Simulation summary

crystal; symmetry; case; method; remark; result
single Sc atom on freestanding pristine monolayer 1H-WSe2; -; -; r²SCAN+rVV10; this method missed its lab check; "E_sheet + E_free atom − E_sheet+atom at the most stable site 1.58 eV; energy at the penetration transition state, referenced to the free atom 0.00 eV; formation energy at the most stable site, referenced to bulk Sc 2.62 eV; energy change on moving one Sc atom from the bulk to the transition state for crossing the sheet 4.19 eV"
H at the Σ5 (210)[001] symmetric tilt grain boundary of Rh (fcc); -; segregant areal density 1.24 nm^-2; r2SCAN meta-GGA; this method missed its lab check; min. E_seg, E(most stable segregation site) − E(most stable site in bulk Rh) -0.46 eV
Pca2_1 HfO2 (101) slab in vacuum (10 cation layers); -; polar axis along c, clean surfaces; r²SCAN+rVV10; "not checked against measurements; it may have no barrier to the lower form; only metastable"; "mean cation–O bond length for 2-coordinate O on the negatively polarized surface 1.98 Å; average Bader charge of 2-fold cation-coordinated oxygen at the negatively polarized surface -1.24 e; mean cation–O bond length for 3-coordinate O on the negatively polarized surface 2.12 Å; average Bader charge of 3-fold cation-coordinated oxygen at the negatively polarized surface -1.30 e"
α-cristobalite SiO2(101) surface with 4.9 Si-CH3 groups per nm²; -; F atom (bonded to Si of the surface) of reacted ClF3 (split into ClF (with no bond to the surface), CH3F (with CH3 from the slab, with no bond to the surface) and F (on Si)), surface coverage 0.61 nm⁻²; r²SCAN ΔSCF on r²SCAN+rVV10 geometries; "its lab check passed, but had no case like this; other products may be lower"; E_B(F 1s) (adsorbate-free surface E_vac = 0, calibrated to one experimental line) 691.83 eV
gas-phase dissociation GeMe3(CF3) → GeMe3 + CF3; -; -; ωB97M-V//ωB97X-D3(BJ); not checked against measurements; BDE(0 K) 3.61 eV
CF2 adsorbed on the clean α-Al2O3(0001) surface; -; undissociated, 0.73 molecules/nm²; r²SCAN+rVV10; at best metastable, as a reacted form is lower in r2SCAN+rVV10; "shortest interfacial C-Al bond, adsorbate C to substrate Al 2.02 Å; largest Δd(C-F) on adsorption -0.010 Å"
the fcc Ir(111) / 3.5 Si atoms per nm² / fcc Ir(111) junction; -; listed from the bottom up, close-packed rows parallel, the two leads aligned; PBEsol + Landauer transport; "the same calculation in r2SCAN missed its lab check on sharp joins of pure metals; an idealized interface"; "area-specific resistance 0.306 fΩ m²; R̄ 36.7 %; Landauer conductance per unit cross-sectional area 1.199 ×10¹⁵ S/m²"
amorphous InGaZnO4 quenched at 270 K/ps; -; Ga atom (bonded to 4 O at 1.81 to 1.89 Å), quenched, defect-free, sample ID 5; HSE06 on r²SCAN geometries; "such values missed their lab check; a learned potential made the glass"; C_Q (e²qQ/h) of ⁷¹Ga -21.4 MHz
amorphous mixed oxide of indium, gallium and zinc in the atomic proportions 1:1:2; -; 18 Ga atoms, quenched, defect-free, sample ID 2; r²SCAN with semicore states; "such values missed their lab check; a learned potential made the glass"; "avg. ⁷¹Ga QCC magnitude (C_Q, all sites) 17.0 MHz; mean abs(C_Q) of ⁷¹Ga (16 sites, Ga–O CN = 4) 17.7 MHz"
polar orthorhombic (space group No. 29) HfO2 with Zr on 25% of cation sites, the dopants arranged to fill adjacent cation planes normal to c in turn; -; no applied stress, Hf24Zr8O64 model cell, single-domain crystal, axis convention: 1 the longest axis, 3 parallel to P on the fluorite-referenced branch; r²SCAN+rVV10; not checked against measurements; "C11 405 GPa; C22 413 GPa; C33 400 GPa; C23 133 GPa; C13 118 GPa; C12 157 GPa"
boron nitride; #216; defect pair of C substituting for N and a N vacancy, charge 0, atom: N with 4 B at 1.55 to 1.58 Å, 2.6 Å from the defect; r²SCAN ΔSCF; such values missed their lab check; "N 1s XPS chemical shift relative to the defect-free host -0.31 eV; N 1s BE shift due to initial-state effects, relative to the perfect lattice -0.30 eV; screening contribution to the N 1s binding-energy shift with respect to the pristine crystal -0.01 eV"
gaseous HfCl(NMe2)3; -; name: chlorotris(dimethylamido)hafnium; ωB97M-V//ωB97X-D3(BJ); not checked against measurements; "vertical ionization potential 8.18 eV; adiabatic ionisation energy 7.47 eV"
Mg/Sn co-doped zinc-blende AlN (4.17% Mg and 4.17% Sn, as fractions of cation sites); -; zero external stress, random alloy modelled by one Al44Mg2Sn2N48 SQS; HSE06 on r²SCAN+rVV10 geometries; this method missed its lab check; calculated E_g (counting any defect levels) 3.5 eV
Au adatom on bare AlN(10-10); -; without surface reaction; rev-vdW-DF2; the same calculation in r2SCAN+rVV10 missed its lab check; adatom adsorption energy vs. free atom, sign chosen so that positive means bound 2.14 eV
Σ15 (5-12)[11-2] symmetric tilt grain boundary in CsCl-type NiAl; -; -; r2SCAN meta-GGA; not checked against measurements; "grain-boundary energy, γ_GB 1.268 J/m²; GB excess volume per unit area 0.32 Å"
gaseous Ti(SiH3)(OMe)3⁻; -; doublet, anion of: trimethoxo(silyl)titanium; ωB97X-D3(BJ); -; "d(Ti–Si) 2.635 Å; length of the shortest bond between central Ti and ligand O 1.877 Å; maximum centre-to-ligand Ti–O distance 1.909 Å; minimum O-Ti-O angle 108 deg; widest O–Ti–O angle 122 deg; smallest O–Ti–Si bond angle 102 deg"